DFT results

first intermediate in the aqueous cleavage of the Si-C bond of Si(OH)3-C≡CH (a cluster model of a low-k film, as made or after a plasma) by HF2⁻, 3 further explicit waters, etchant at 1 mol/L, associative path; at this point: adduct / B3LYP-D4/C-PCM / silicon–carbon separation along the bond to the leaving group 1.857 Å / silicon–fluorine distance in the new bond 1.749 Å / ∠(new bond, bond to LG) 89 degrees
first transition state in the aqueous cleavage of the Si-C bond of Si(OH)3-C≡CH (a cluster model of a low-k film, as made or after a plasma) by OH⁻, 3 further explicit waters, etchant at 1 mol/L, associative path; at this point: Si-O forms and H transfer / B3LYP-D4/C-PCM / silicon–carbon separation along the bond to the leaving group 1.864 Å / absolute value of the imaginary frequency 211 cm-1 / r(Si–O, forming) 2.365 Å / ∠(forming bond, bond to LG) 177 degrees
gaseous SiMe(OEt)⁻, doublet, anion of: ethoxo(methyl)silicon / ωB97X-D3(BJ) (remark: more diffuse functions might bind the anion more; the ion is at best metastable) / distance from central Si to ligand C 1.942 Å / distance between Si and O 1.752 Å / angle subtended at Si by C and O 94 degrees
the second intermediate in the aqueous cleavage of the Si-C bond of Si(OH)3-CH2SiH3 (a cluster model of SiC or SiCO) by acid hydrolysis with H3O⁺, 3 further explicit waters, etchant at 1 mol/L, dissociative path; at this point: with the bond broken and nothing in its place / B3LYP-D4/C-PCM / silicon–carbon separation along the bond to the leaving group 3.908 Å
first transition state in the aqueous cleavage of the Si-C bond of SiF3-CH3 (a cluster model of a low-k organosilicate) by OH⁻, 2 further explicit waters, etchant at 1 mol/L, associative path; at this point: Si-O forms and H transfer / B3LYP-D4/C-PCM / silicon–carbon separation along the bond to the leaving group 1.820 Å / absolute value of the imaginary frequency 58 cm-1 / r(Si–O, forming) 2.970 Å / ∠(forming bond, bond to LG) 81 degrees
transition state of the gas-phase silylation Ru(CH3)Cp(CO)2 + Si2H6 → Ru(SiH3)Cp(CO)2 + SiH3CH3, on the singlet surface / ωB97X-D3(BJ) / length of the developing silicon–carbon bond 2.19 Å / Mayer bond order of the incipient Si···C bond 0.53
the transition state in the aqueous cleavage of the Si-C bond of Si(OH)3-CH2SiH3 (a cluster model of SiC or SiCO) by water, 2 further explicit waters, in pure water, direct path with no adduct; at this point: Si-O forms, Si-C breaks and H transfer / B3LYP-D4/C-PCM / silicon–carbon separation along the bond to the leaving group 2.769 Å / absolute value of the imaginary frequency 271 cm-1 / r(Si–O, forming) 1.666 Å / ∠(forming bond, bond to LG) 73 degrees
the transition state of the gas-phase reaction Ru(C2H5)Cp(CO)2 + SiH(OSiH3)3 → RuHCp(CO)2 + Si(OSiH3)3(CH2CH3), singlet path; second reactant: a molecular model of a hydride; surface modeled: silica / ωB97X-D3(BJ) / length of the developing silicon–carbon bond 2.12 Å / Mayer bond order of the incipient Si···C bond 0.57
exchange reaction SiHCl3(g) + Al(CH3)3(g) → SiCl3CH3(g) + AlH(CH3)2(g) / ωB97X-D3(BJ) / d(Si–C) of the new bond in the first product 1.84 Å / MBO of the newly formed Si–C bond in product 1 1.18 / Hirshfeld partial charge on the Si atom of the first product 0.36 e / new Al–H bond length in the second product 1.59 Å / Mayer bond order (MBO) of the newly formed Al–H bond in the second product 0.94 / q(Al) (Hirshfeld, second product) 0.55 e
the first intermediate in the aqueous cleavage of the Si-C bond of Si(OH)3-CH(SiH3)2 (a cluster model of SiC or SiCO) by acid hydrolysis with H3O⁺, 3 further explicit waters, etchant at 1 mol/L, dissociative path; at this point: with the bond whole / B3LYP-D4/C-PCM / silicon–carbon separation along the bond to the leaving group 2.291 Å
saddle point for gas-phase formation of CH3SiH2SiCl(CH3)CH3 from SiCl(CH3)3 and SiH2 by insertion, on the singlet surface / ωB97X-D3(BJ) / d(Si–C) of the breaking bond 2.14 Å / bond order (Mayer) of the Si–C bond undergoing cleavage 0.60 / Si···Si distance (forming bond) 2.34 Å / Mayer bond order of the forming Si-Si bond 0.82 / length of the developing silicon–carbon bond 2.16 Å / Mayer bond order of the incipient Si···C bond 0.60
gaseous SiMe3(OAc), name: (acetato)trimethylsilane / ωB97X-D3(BJ) / distance from central Si to ligand C 1.860 Å / shortest Si–O bond length (central atom to ligand) 1.709 Å / center-to-ligand d_max(Si–O) 2.926 Å / smallest C–Si–C bond angle 111 degrees / max. bond angle C-Si-C 112 degrees / smallest angle subtended at silicon by its carbon and oxygen neighbours 83 degrees
solute Si(CH2SiH3)2F-CH2SiH3 in liquid H2O, prior to attack on the bond marked by the dash / B3LYP-D4/C-PCM / silicon–carbon separation along the bond to the leaving group 1.859 Å